Simulation summary

(100) half-Heusler ScRhTe surface by r2SCAN+rVV10 -> specific surface energy 1.40 J m⁻²
(0001) rhombohedral Hf3Zr9O4 surface (R32) by r2SCAN -> specific surface energy 1.93 J m⁻²
Na2CrF4 (P21/c) by r2SCAN+U -> ρ 3.26 g/cm^3, energy above the lowest-energy combination of other phases 68 meV/atom
monoclinic Ga2Si2O7 (C2/c), carriers: electrons by HSE06 with spin-orbit coupling where it matters, over all directions -> m_e* 0.41 m_e